Computed values

formula & system & theory & remark & O 1s binding energy shift in the initial-state approximation, relative to the O mean in the pristine film [eV] & O 1s binding energy shift in the initial-state approximation, relative to the same atom without the defect [eV] \\
\hline
InGaZnO₄ with an amorphous structure & O atom (bonded to 2 In, 1 Ga and 1 Zn; 3.55 Å from the defect) at interstitial H (charge +1; as a hydroxyl; nearest metals Ga at 2.5 Å, Zn at 2.6 Å, Zn at 2.7 Å, In at 2.7 Å and Zn at 3.1 Å) & r²SCAN & not checked against measurements; a learned potential made the glass; without the cell's charged background, about 0.2 eV higher per unit of positive charge; with the core hole its sign may differ & -0.45 & 0.04 \\